First-principles data

CuSnO3 (No. 2); r2SCAN; density: 6.54 g/cm³; energy above competing phases: 118 meV/atom; cohesive energy: 4.44 eV/atom
ordered GeTe0.5S0.5 (No. 26); PBE; density: 4.87 g/cm³; energy above competing phases: 54 meV/atom; cohesive energy: 3.36 eV/atom